Task: estimate the HSE06 ΔSCF on r2SCAN+rVV10 geometries result for a surface Hf atom (bonded to 6 O, and to Cl of the adsorbate; 1.1 Å below the adsorbate-free surface's top heavy atom) beside intact adsorbed AlCl3 on hydroxylated monoclinic HfO2(001), with 7.6 bridging OH per nm² (coverage 0.95 per nm²) (remark: its lab check passed, but had no case like this; its calibration, in a metal, may not carry over; at best metastable, as a reacted form is lower; less sure for a transition metal in a compound).
Answer: core-level Hf 4f7/2 binding energy (from the vacuum level of the adsorbate-free surface, calibrated to one measured line) 21.84 eV

Q: What does PBEsol ΔSCF on r2SCAN+rVV10 geometries give for a Hf atom (in C6H18HfN3; bonded to 3 N, and to C of the surface) of the adsorbed product of the step C-H* + Hf(NMe2)4 → C-Hf(NMe2)3* + HNMe2 on diamond(111), with one H on each top C atom (coverage 1.14 per nm²) (remark: its lab check passed, but had no case like this; its calibration, in a metal, may not carry over; the product may have lower forms; less sure, as electrons probably drifted into a level that the hole pulls down; less sure for a transition metal in a compound)?
A: The core-level Hf 4f7/2 binding energy (from the vacuum level of the adsorbate-free surface, calibrated to one measured line) is 19.70 eV.

Q: What does PBEsol ΔSCF on r2SCAN+rVV10 geometries give for a Hf atom (in C6H18HfN3; bonded to 3 N, and to 3 N of the surface) of the adsorbed product of the step N-H* + Hf(NMe2)4 → N-Hf(NMe2)3* + HNMe2 on θ-TaN(0001), with a full layer of NH in the places of the next N (adsorbed at a surface density of 1.12 × 10¹⁴ per cm²) (remark: its lab check passed, but had no case like this; an idealized termination; the program warned about the relaxation's electronic state; the slab is probably too thin, so it may be 0.4 eV off; its calibration, in a metal, may not carry over; the product may have lower forms; less sure for a transition metal in a compound)?
A: The core-level Hf 4f7/2 binding energy (from the Fermi level, calibrated to one measured line) is 14.84 eV.

Task: estimate the r2SCAN ΔSCF on r2SCAN+rVV10 geometries result for a Hf atom (bonded to 4 Cl, and to 3 Pd of the surface) of intact adsorbed HfCl4 on Pd(111) (clean surface) (adsorbed at a surface density of 0.95 × 10¹⁴ per cm²) (remark: its lab check passed, but had no case like this; its calibration, in a metal, may not carry over; less sure for a transition metal in a compound).
Answer: core-level Hf 4f7/2 binding energy (from the Fermi level, calibrated to one measured line) 15.74 eV

Q: What does RPBE ΔSCF on r2SCAN+rVV10 geometries give for a Hf atom (bonded to 4 N, and to N of the surface) of intact adsorbed Hf(NEtMe)4 on bare TiN(100) (coverage 0.56 per nm²) (remark: its lab check passed, but had no case like this; its calibration, in a metal, may not carry over; less sure for a transition metal in a compound)?
A: The core-level Hf 4f7/2 binding energy (from the Fermi level, calibrated to one measured line) is 15.96 eV.